We ran r2SCAN+rVV10 on Os(0001) on top of β-gallia-structured Ga2O3(010) and found that its equilibrium interface separation deq is 1.82 Å. We ran r2SCAN+rVV10 on W(110) on Y2O3(110) (bixbyite structure) and found that its equilibrium interface separation deq is 2.29 Å. We ran r2SCAN+rVV10 on Cr(110) on top of LaScO3(001) and found that its equilibrium interface separation deq is 1.47 Å. When Mo(110) on top of MgAl2O4(001) is calculated with r2SCAN+rVV10, the equilibrium interface separation deq is 2.32 Å.